DFT (PBEsol) predicts that CeNiSb2 (P4/nmm, no. 129) has an atomic volume of 22 Å³ per atom. HSE12s predicts that Ba2IrAuGe (P4/nmm, no. 129) has a computed E_gap of 0.0 eV. HSE06 hybrid DFT gives the (11-20) surface of KNaGe2As2 (P3m1) (5.7 Å film) a computed min. direct gap of 1.700 eV. DFT-LDA gives a Sb dopant on a Pd site (Sb_Pd) in Pd3In (Pm-3m, no. 221) (1 out of 24) (remark: doubtful) a substitutional energy of -1.0 eV. GW (G0W0 from r2SCAN) gives CaWO4 (C2/c) a computed maximum bandgap in the neighbourhood of the Fermi energy of 6.314 eV and a computed occupied-unoccupied gap of 6.314 eV. MACE-MPA-0 (machine-learned potential) predicts that V2Co (I4/mcm, no. 140) has an elastic stiffness c44 of 39.67 GPa, a maximum phonon frequency at Γ (simulation cell) of 219.2 1/cm and a νH of 0.399. PET-OMat-S (machine-learned potential) gives Cu3AsTe4 (Pmn21) a min. optical phonon freq. at Γ (imag. as negative) of 31.76 1/cm. HSE06 hybrid DFT gives the (110) surface of Sn3Te (P4/mmm) (12.3 Å film) a computed E_gap of 0.0 eV. r2SCAN+rVV10 predicts that a sheet of InCrS3 (Cmc21) (2 layers) has a total magnetic moment per atom of 0.6 μB/atom. DFT (PBEsol) gives HCoOCl (P63mc) a ΔEf of -0.7 eV atom⁻¹. HSE06 hybrid DFT predicts that delta-lithium aluminate has a computed maximum bandgap in the neighbourhood of the Fermi energy of 8.124 eV and a computed occupied-unoccupied gap of 8.124 eV. SOGGA11 predicts that AuCu2SbS4 (Fmm2, no. 42) has a near-Fermi-level density of states (DOS, window half-width ≈ 0.4 eV) of 0.272 states/eV per atom. GW (G0W0 from HSE06) gives a Pb dopant on a Sn site (Pb_Sn) in SnSi2Ge3 (Cc, no. 9) (1 out of 6) a computed maximum bandgap in the neighbourhood of the Fermi energy of 0.845 eV and a computed occupied-unoccupied gap of 0.845 eV. rSCAN gives a sheet of In2SeS an ionization potential of 6.4 eV. DFT-LDA gives CrTi2Te4 (C2/m, no. 12) a near-Fermi-level density of states (DOS, window half-width ≈ 0.2 eV) of 0.712 states/eV per atom, a spin polarization near EF of 16.44 % and a largest on-site spin moment of 2.918 μB. DFT (PBEsol) gives a CuIn6Sb2(10-10) slab (P-62m, no. 189) (20.4 Å thick layer) a vacuum work function of 4.2 eV.